orthorhombic Sb2Se3 (Pnma), Er on Sb's site, on the 4c site with 6 Se neighbours at a mean 2.95 Å by HSE06 => distance from the Er atom to its nearest neighbour, Se (charge +2) 2.85 Å, displacement of the Er atom from the lattice site (charge +2) 0.72 Å, distance from the Er atom to its nearest neighbour, Se (charge 0) 2.85 Å, displacement of the Er atom from the lattice site (charge 0) 0.37 Å, distance from the Er atom to its nearest neighbour, Se (charge -2) 2.80 Å, displacement of the Er atom from the lattice site (charge -2) 0.41 Å